Na3BrI2 (Imm2), in the unit cell of Ag3BrI2 | HSE | conduction-band effective mass: 0.33 m₀
Hg3BeS4 (R3m) | r²SCAN | conduction-band effective mass: 0.07 m₀
Ta2SrO6 (P4/mmm), (001)-plane biaxial strain: +2% | TPSS (remark: doubtful) | conduction-band effective mass: 0.42 m₀
Hg3SbI3 (Pm) | r²SCAN | conduction-band effective mass: 0.08 m₀
Sr2MgSO6 (Fm-3m) | mBJ | conduction-band effective mass: 0.50 m₀
Ag2LaYS4 (I-4m2) | GGA-PBEsol | conduction-band effective mass: 0.25 m₀
ordered Zr0.75Ti0.25O2 (I-42m), (001)-plane biaxial strain: +1.6% | HLE17 | conduction-band effective mass: 3.23 m₀
Ga2BaSe2Te2 (Cccm) | HISS | conduction-band effective mass: 0.34 m₀
gahnite (Al2ZnO4), [110] axis strained uniaxially by -0.5% | r²SCAN | conduction-band effective mass: 0.37 m₀
AlZnAsSe (R3m) | BEEF-vdW | conduction-band effective mass: 0.11 m₀
Cs3Tl2GaO6 (C2/m) | HSE | conduction-band effective mass: 0.30 m₀
SiTe (Cmc21), [001] axis strained uniaxially by +1.5% | r2SCAN+rVV10 | conduction-band effective mass: 0.23 m₀